Task: estimate the PBEsol result for CoMn (P3m1) (-1.2% biaxial strain in the (10-10) plane).
Answer: net magnetization 0.52 μ_B/atom

Task: estimate the LDA result for LaCo (P63/mmc) (+1% biaxial strain in the (0001) plane, other dimensions held) (remark: doubtful).
Answer: net magnetization 0.25 μ_B/atom

Task: estimate the r²SCAN result for Mg4ZrTaFe2Rh8 (I4/mmm).
Answer: net magnetization 0.57 μ_B/atom

Q: What does AM05+U give for AgCoRhF₆ (P312)?
A: The net magnetization is 0.33 μ_B/atom.